Computed values

According to DD-PBE0 on HSE06 geometries, a missing B atom next to the H interstitial in c-BN (charge 0, spin 1, about C3v symmetry, nucleus: B with 4 N at 1.51 to 1.58 Å, 1.51 Å from the atom with the most spin, mean of 3 alike) has an isotropic component of the boron-11 hyperfine interaction of -8.18 MHz, a ¹¹B anisotropic hyperfine constant b (A∥ = a + 2b) of 1.07 MHz, a nuclear quadrupole coupling constant of ¹¹B of -0.39 MHz and a N↑ − N↓ in the atom's Voronoi cell of -0.008 electrons.